MnK2Se2 in Ibam, temperature: 300, mass of: K, mass: 133.0 by Boltzmann equation in r2SCAN, with K's mass set to 133 (remark: without scattering by spins) -> r2SCAN lattice thermal conductivity κ_lat in the b direction at 300 K from the Boltzmann transport equation with one element's mass altered 0.59 W m⁻¹ K⁻¹, phonon thermal conductivity in the c direction at 300 K from the BTE with r2SCAN force constants and one element assigned a different mass 1.34 W m⁻¹ K⁻¹
SrCa3Ti4O12 in Pm by HSE06 -> calculated band gap 3.90 eV
Sr2Bi2O2Te3 in C2/m, (20-1) surface by r2SCAN -> E_surf 0.18 J/m^2
Ba2NdAlO5 in P21 by r2SCAN+rVV10 (remark: 4f levels left out) -> calculated band gap 4.45 eV
SnZnK2Te4 in I-42m by r2SCAN -> formation energy per atom -0.78 eV atom⁻¹
spinel Sc2ZnS4 by r2SCAN, from the elastic constants -> longitudinal elastic wave velocity of the polycrystalline aggregate 6.36 km/s, shear-wave speed in the polycrystal 3.37 km/s, elastic Debye temperature 408 K
BeZn3Te4 in I-42m, temperature: 300, mass of: Be, mass: 65.4 by Boltzmann equation in r2SCAN, with Be's mass set to 65.4 -> Tr(κph)/3 at T = 300 K from the phonon Boltzmann equation at the r2SCAN level, with one atomic species assigned a different mass 14.27 W m⁻¹ K⁻¹, lattice thermal conductivity along the most conductive direction at 300 K (BTE, r2SCAN, atomic mass of one element changed) 14.52 W m⁻¹ K⁻¹, κ_lat along the lowest-conductivity axis (T = 300 K, BTE, r²SCAN, mass of one atomic species changed) 13.77 W m⁻¹ K⁻¹, ratio of κph along the most conductive direction to that along the least conductive at 300 K with one element assigned a different mass (Boltzmann transport, r²SCAN meta-GGA) 1.05, direction-averaged κL at 300 K without isotope scattering (r2SCAN phonon BTE, modified atomic mass for one element) 14.82 W m⁻¹ K⁻¹, r²SCAN BTE mode-averaged phonon linewidth normalized by frequency at 300 K with mass substitution on one element 0.69 %
AlCdSbTe in Pca2_1, temperature: 300 by r2SCAN -> r2SCAN BTE lattice thermal conductivity along c at 300 K 5.07 W m⁻¹ K⁻¹